DFT results

At the WC level, NaCl-type CuO shows a density of states N(E) averaged over approximately E$_{F}$ ± 0.2 eV of 0.717 states/eV per atom and a Fermi velocity averaged over the Fermi surface of 4.728 10⁵ m/s.